Computed values

r2SCAN+rVV10 with HSE06 band edges run on MoB(001) [I41/amd]/CaO(100) [Fm-3m], lattice match 2 (remark: this method failed a lab check: a barrier's change between two metals on one substrate) finished: electron barrier = 3.01 eV, hole barrier = 2.30 eV
r2SCAN+rVV10 with HSE06 band edges run on Pt(100) [Fm-3m]/CaI2(0001) [P-3m1], lattice match 2 (remark: this method failed a lab check: a barrier's change between two metals on one substrate) finished: electron barrier = 2.42 eV, hole barrier = 1.86 eV